Q: What does PBEsol give for the Co-Fe compound Co₂Fe₃ (space group C2/m)?
A: The mean distance from the Co site to its 8 nearest neighbours is 2.425 Å.